DFT results

1. Li2CdSiSe4 (I-4): r2SCAN+rVV10 ΔH_f -0.95 eV per atom
2. Ti3Nb2B6 (Cmmm): r2SCAN meta-GGA ΔH_f -0.94 eV per atom
3. InAl2N3 (P63mc), no spin: r2SCAN meta-GGA ΔH_f -1.00 eV per atom
4. Ca2Cu2HfS5 (C2/m): r2SCAN+rVV10 ΔH_f -1.61 eV per atom
5. Ba12La8Ti8TaNb7O60 (P3m1): r2SCAN meta-GGA ΔH_f -3.39 eV per atom
6. digadolinium carbide (Gd2C) (R-3m): r2SCAN+rVV10 ΔH_f -0.35 eV per atom
7. Y3SbO6 (R3): r2SCAN meta-GGA ΔH_f -3.13 eV per atom
8. Bi3Ta12SbO36 (Cm): r2SCANh ΔH_f -2.77 eV per atom
9. La5Ir2Pt2 (Cmce): r2SCAN meta-GGA ΔH_f -0.95 eV per atom
10. Cu2CdSiTe4 (Pmn21): r2SCAN+rVV10 ΔH_f -0.20 eV per atom
11. PbZrO4 (Cmmm): r2SCAN+rVV10 ΔH_f -2.37 eV per atom
12. Pb23Sn8VTe32 (Cm): r2SCAN+rVV10 ΔH_f -0.43 eV per atom
13. ikunolite (Bi4S3): rev-vdW-DF2 ΔH_f -0.27 eV per atom
14. Zr4CuGe (I422): r2SCAN meta-GGA ΔH_f -0.44 eV per atom
15. Cd2TeO5 (C2/c): r2SCAN meta-GGA ΔH_f -1.25 eV per atom
16. AuIn24As7Se48 (P1), spin polarization neglected: r2SCAN+rVV10 ΔH_f -0.49 eV per atom
17. Mg2Al2Te2Se3 (P-3m1): r2SCAN+rVV10 ΔH_f -1.04 eV per atom
18. Sc7NbN8 (Fm-3m): r2SCAN meta-GGA ΔH_f -2.10 eV per atom
19. 1T-niobium ditelluride: rev-vdW-DF2 ΔH_f -0.42 eV per atom
20. Fe3In3Si2 (P-1): r2SCAN meta-GGA ΔH_f 0.17 eV per atom
21. Ag11CuAl12Se12S12 (P1): HSEsol ΔH_f -0.83 eV per atom
22. Sc3P2S (Immm): r2SCAN meta-GGA ΔH_f -1.90 eV per atom
23. Co4Pd3 (I4/mmm): r2SCAN meta-GGA ΔH_f 0.03 eV per atom
24. Sc2GeTe4 (C2/m): r2SCAN+rVV10 ΔH_f -0.99 eV per atom